Task: estimate the DD-PBE0 on HSE06 geometries result for C on Al's site next to Y on Al's site in alpha-Al2O3 (space group R-3c) (charge +2, spin 1/2, about C1 symmetry, nucleus: Y with 6 O at 2.02 to 2.38 Å, part of the defect, 4.23 Å from the atom with the most spin) (remark: the isotropic part lacks core polarization).
Answer: isotropic HFCC of ⁸⁹Y -2.38 MHz and Y-89 axial HFCC b (A∥ = a_iso + 2b) -0.56 MHz

Task: estimate the r2SCAN on HSE06 geometries result for Hf on Y's site in cubic Y2O3 (space group Ia-3) (charge 0, spin 1/2, on the Y site with 6 O at a mean 2.28 Å, about C1 symmetry, nucleus: Y with 6 O at 2.23 to 2.43 Å, with the most spin) (remark: hardly checked against measurements for such a metal; the orbital term is left out, and may be large; the isotropic part lacks core polarization).
Answer: isotropic HFCC of ⁸⁹Y -33.4 MHz and Y-89 axial HFCC b (A∥ = a_iso + 2b) -3.71 MHz